DFT results

Fe3Ni20B6 (Fm-3m) was studied in DFT (PBEsol) (remark: doubtful: the average over energy may be far from the value at the Fermi level itself, and can even change the other way), where its density of states within about 0.4 eV of the Fermi level equals 0.788 states/eV per atom and its spin polarisation near the Fermi level equals -25.99 %. Within DFT (PBEsol), Ag3In (Fmmm) is found to have a density of states within about 0.4 eV of the Fermi level of 0.284 states/eV per atom. CuInSn2O6 (R3) was studied in DFT (PBE), where its density of states within about 0.4 eV of the Fermi level equals 0.161 states/eV per atom. Within GFN1-xTB (tight binding), a neutral vacancy on the Mo sublattice in MoNbS2Se2 (P-6m2) (24-atom supercell) is found to have a density of states within about 0.4 eV of the Fermi level of 0.866 states/eV per atom. Within r2SCAN meta-GGA, Sb replacing Nb in Zr2TaNbN4 (Pmm2) (1/4 substitution) is found to have a density of states within about 0.4 eV of the Fermi level of 0.335 states/eV per atom. K replacing La (site 1 of 2) in LaY (P3m1) (12.5% K substitution) was studied in DFT (PBE), where its density of states within about 0.4 eV of the Fermi level equals 1.595 states/eV per atom. A neutral vacancy on the Ti sublattice in full-Heusler TiAlRu2 (32-atom supercell) was studied in DFT (PBEsol) (remark: doubtful), where its density of states within about 0.4 eV of the Fermi level equals 0.773 states/eV per atom. Within r2SCAN meta-GGA, Pb substituting for Bi (site 1 of 3) in PtBi2 (P31m) (5.56% Pb) is found to have a density of states within about 0.4 eV of the Fermi level of 0.391 states/eV per atom. A neutral vacancy on the vanadium sublattice in MoVS2Se2 (P-6m2) (24-atom supercell) was studied in rev-vdW-DF2, where its density of states within about 0.4 eV of the Fermi level equals 0.270 states/eV per atom, its net spin moment of the cell equals 0.000 μB and its largest spin moment on one atom equals 0.000 μB. Neutral As on the Nb site in NbAs2 (I4/mmm) (27-atom supercell) was studied in PBE+D3(BJ), where its density of states within about 0.4 eV of the Fermi level equals 0.441 states/eV per atom. Within rev-vdW-DF2, NbWMoC3 (P3m1) is found to have a density of states within about 0.4 eV of the Fermi level of 0.376 states/eV per atom. Within DFT (PBE), a neutral Al-on-Y antisite in D019 YAl3 (P63/mmc) (24-atom cell) is found to have a density of states within about 0.4 eV of the Fermi level of 0.350 states/eV per atom. LaAlRu (Imma) ((001) biaxial strain ε∥ = +2.25%, ordered-cell indexing) was studied in DFT (PBEsol), where its density of states within about 0.4 eV of the Fermi level equals 0.698 states/eV per atom. ordered Sn0.75Si0.25 (P1) was studied in DFT-LDA, where its density of states within about 0.4 eV of the Fermi level equals 0.239 states/eV per atom. TaWS2Se2 (P3m1) was studied in r2SCAN+D3(BJ), where its density of states within about 0.4 eV of the Fermi level equals 0.350 states/eV per atom. SiMoN2 (P3m1) was studied in MS2, where its density of states within about 0.4 eV of the Fermi level equals 0.126 states/eV per atom. Ta2W2Mo (R3m) was studied in r2SCAN meta-GGA, where its density of states within about 0.4 eV of the Fermi level equals 0.504 states/eV per atom. Neutral S on the Mo site in TaWMo2S8 (P-6m2) (36-atom supercell) was studied in r2SCAN meta-GGA, where its density of states within about 0.4 eV of the Fermi level equals 0.270 states/eV per atom. Zr replacing Hf in Hf2Ti3CN4 (R-3m) (25% Zr substitution) was studied in DFT (PBEsol), where its density of states within about 0.4 eV of the Fermi level equals 0.362 states/eV per atom. Within DFT-LDA, a neutral S vacancy (site 4 of 5) in TaMo3S5Te3 (Pm) (24-atom cell) is found to have a density of states within about 0.4 eV of the Fermi level of 0.282 states/eV per atom. Nb replacing Mo in W5Mo2 (I4/mmm) (10% Nb substitution) was studied in TPSS, where its density of states within about 0.4 eV of the Fermi level equals 0.486 states/eV per atom. Within DFT-LDA, P replacing C (site 2 of 3) in HfTa2C3 (P-3m1) (5.56% P substitution) is found to have a density of states within about 0.4 eV of the Fermi level of 0.285 states/eV per atom. Ga3AlN3As (P3m1) was studied in DFT (PBEsol), where its density of states within about 0.4 eV of the Fermi level equals 0.139 states/eV per atom. Within r2SCAN meta-GGA, a neutral vacancy on the N sublattice in δ′-NbN (36-atom supercell) is found to have a density of states within about 0.4 eV of the Fermi level of 0.248 states/eV per atom.